1. 4H-SiC (space group P63mc), Ti on Si's site next to interstitial H, on the quasi-cubic site of Si, net spin 0 μB at charge +1 and 1 μB at charge 0: DFT-HSE06 (remark: one charge is never the lowest (negative U); such barriers missed their lab check, and real ones can be far lower) Marcus-theory energy barrier to electron capture, initial charge +1 0.06 eV
2. beta-gallia, Ca-vacancy pair (Ca(Ga)–V(Ga)), 4-fold O-coordinated Ga site (mean distance 1.84 Å) and 4-fold O-coordinated Ga site (mean distance 1.84 Å), total magnetic moment 4 μB for q = +2 and 3 μB for q = +1, metastable configuration for q = +1: HISS (remark: it has rearranged away from the named sites; one charge is never the lowest (negative U); the same atoms are lower as another defect; the spin is unsure; such barriers missed their lab check, and real ones can be far lower) Marcus-theory energy barrier to electron capture, initial charge +2 1.06 eV
3. monoclinic HfO2 (space group P21/c), C on O's site next to Sn on Hf's site, on the O site with 4 Hf neighbours at a mean 2.20 Å, net spin 2 μB at charge 0 and 1 μB at charge -1, in a metastable form at charge 0: DFT-HSE06 (remark: one charge is never the lowest (negative U); such barriers missed their lab check, and real ones can be far lower) Marcus-theory energy barrier to electron capture, initial charge 0 1.12 eV
4. baddeleyite (zirconium oxide), C at the O position, O site, CN = 4 (Zr), d_avg = 2.21 Å, M = 1 μB (q = -1), 0 μB (q = -2): HISS (remark: one charge is never the lowest (negative U); the host also self-traps holes; such barriers missed their lab check, and real ones can be far lower) Marcus barrier for hole capture in charge state -2 1.53 eV